Computed values

SSc2Se2 (C2/m), S self-interstitial by the study of a defect (r2SCAN, against HSE06's band edges) -> ΔHf of the defect at EF = E_VBM + Eg/2 in its most favorable growth limit 1.78 eV, formation energy of the interstitial with the Fermi level at midgap, referenced to the pure element 1.41 eV
bismuth indium sulfide (BiIn3S4) (Cc), Al interstitial defect by the study of a defect (r2SCAN+rVV10, against HSE06's band edges) -> ΔHf of the defect at EF = E_VBM + Eg/2 in its most favorable growth limit 0.29 eV, formation energy of the interstitial with the Fermi level at midgap, referenced to the pure element -1.30 eV
anti-Ruddlesden–Popper Bi2Ca4O, N interstitial defect by the study of a defect (r2SCAN+rVV10, against HSE06's band edges) -> ΔHf of the defect at EF = E_VBM + Eg/2 in its most favorable growth limit 1.75 eV, formation energy of the interstitial with the Fermi level at midgap, referenced to the pure element 0.72 eV
AsMg2N3 (Cmc2_1), H interstitial defect by the study of a defect (r2SCAN, against HSE06's band edges) -> ΔHf of the defect at EF = E_VBM + Eg/2 in its most favorable growth limit 1.23 eV
AgBSe2 (I-42d), Cr-for-B substitution by the study of a defect (r2SCAN, against HSE06's band edges) -> ΔHf of the defect at EF = E_VBM + Eg/2 in its most favorable growth limit 0.90 eV
BaTeS3 (Pnma), Ga on Te's site by the study of a defect (r2SCAN+rVV10, against HSE06's band edges) -> ΔHf of the defect at EF = E_VBM + Eg/2 in its most favorable growth limit 1.01 eV, defect formation energy at mid-gap on the lowest-energy site under the most favorable growth conditions 1.01 eV
β-Ga2O3 (C2/m), Ni-for-Ga substitution by the study of a defect (r2SCAN, against HSE06's band edges) -> ΔHf of the defect at EF = E_VBM + Eg/2 in its most favorable growth limit 1.05 eV
ordered Ga0.5Al0.5Sb (P-4m2), Mg interstitial defect by the study of a defect (r2SCAN+rVV10, against HSE06's band edges) -> ΔHf of the defect at EF = E_VBM + Eg/2 in its most favorable growth limit 1.68 eV, formation energy of the interstitial with the Fermi level at midgap, referenced to the pure element 1.13 eV
Al2SiTe (I-42d), Mn-for-Al substitution by the study of a defect (r2SCAN, against HSE06's band edges) -> ΔHf of the defect at EF = E_VBM + Eg/2 in its most favorable growth limit 1.75 eV
ordered CdGeAs0.5P1.5 (C2), H interstitial defect by the study of a defect (r2SCAN, against HSE06's band edges) -> ΔHf of the defect at EF = E_VBM + Eg/2 in its most favorable growth limit 1.34 eV
yttrium tungsten nitride (YWN3) (C2/c), Na-for-Y substitution by the study of a defect (r2SCAN, against HSE06's band edges) -> ΔHf of the defect at EF = E_VBM + Eg/2 in its most favorable growth limit 2.81 eV
CdSb2 (I4122), interstitial P by the study of a defect (r2SCAN+rVV10, against HSE06's band edges) -> ΔHf of the defect at EF = E_VBM + Eg/2 in its most favorable growth limit 0.94 eV, formation energy of the interstitial with the Fermi level at midgap, referenced to the pure element 0.75 eV
ordered AgGaSe0.5S1.5 (C2), Zn-for-Ga substitution by the study of a defect (r2SCAN, against HSE06's band edges) -> ΔHf of the defect at EF = E_VBM + Eg/2 in its most favorable growth limit 0.29 eV
copper mercury indium selenide (CuHg2InSe4) (Cm), Ga interstitial defect by the study of a defect (r2SCAN+rVV10, against HSE06's band edges) -> ΔHf of the defect at EF = E_VBM + Eg/2 in its most favorable growth limit 1.25 eV, formation energy of the interstitial with the Fermi level at midgap, referenced to the pure element 0.16 eV
INdO5 (C2/c), Cl-for-O substitution by the study of a defect (r2SCAN, against HSE06's band edges) -> ΔHf of the defect at EF = E_VBM + Eg/2 in its most favorable growth limit 2.27 eV, defect formation energy at mid-gap on the lowest-energy site under the most favorable growth conditions 2.27 eV
Ag3AsS4 (Pmn2_1), Zn interstitial defect by the study of a defect (r2SCAN, against HSE06's band edges) -> ΔHf of the defect at EF = E_VBM + Eg/2 in its most favorable growth limit 2.02 eV, formation energy of the interstitial with the Fermi level at midgap, referenced to the pure element 0.08 eV
Ag2ZnGeTe4 (I-4), In on Ge's site by the study of a defect (r2SCAN+rVV10, against HSE06's band edges) -> ΔHf of the defect at EF = E_VBM + Eg/2 in its most favorable growth limit 0.33 eV
2H-WS2 (P63/mmc), Fe on W's site by the study of a defect (r2SCAN+rVV10, against HSE06's band edges) -> ΔHf of the defect at EF = E_VBM + Eg/2 in its most favorable growth limit 2.22 eV
rock-salt PbSe, C interstitial defect by the study of a defect (r2SCAN+rVV10, against HSE06's band edges) -> ΔHf of the defect at EF = E_VBM + Eg/2 in its most favorable growth limit 4.80 eV, formation energy of the interstitial with the Fermi level at midgap, referenced to the pure element 4.80 eV
calcium bismuth oxide (Ca2Bi10O17) (P1), Na interstitial defect by the study of a defect (r2SCAN+rVV10, against HSE06's band edges) -> ΔHf of the defect at EF = E_VBM + Eg/2 in its most favorable growth limit 0.42 eV, formation energy of the interstitial with the Fermi level at midgap, referenced to the pure element -1.19 eV
As4CdIn4S (R3m), Al interstitial defect by the study of a defect (r2SCAN+rVV10, against HSE06's band edges) -> ΔHf of the defect at EF = E_VBM + Eg/2 in its most favorable growth limit 1.69 eV, formation energy of the interstitial with the Fermi level at midgap, referenced to the pure element 0.79 eV
titanium tin oxide (TiSnO4) (Cmmm), Cr-for-Ti substitution by the study of a defect (r2SCAN, against HSE06's band edges) -> ΔHf of the defect at EF = E_VBM + Eg/2 in its most favorable growth limit 0.47 eV
As2CuIn3Se2 (P-4m2), F interstitial defect by the study of a defect (r2SCAN+rVV10, against HSE06's band edges) -> ΔHf of the defect at EF = E_VBM + Eg/2 in its most favorable growth limit 0.84 eV, formation energy of the interstitial with the Fermi level at midgap, referenced to the pure element -2.69 eV
Br2NbSe2 (P-1), Zr-for-Nb substitution by the study of a defect (r2SCAN+rVV10, against HSE06's band edges) -> ΔHf of the defect at EF = E_VBM + Eg/2 in its most favorable growth limit 0.50 eV